First-principles data

crystal & case & method & remark & segregation energy at the most stable site, relative to an interstitial site in bulk W (negative = favorable segregation) [eV] \\
\hline
N at the Σ7 (321)[-111] symmetric tilt grain boundary in bcc W & one solute atom per 0.94 nm² & RPBE & the same calculation in r2SCAN missed its lab check & -2.14 \\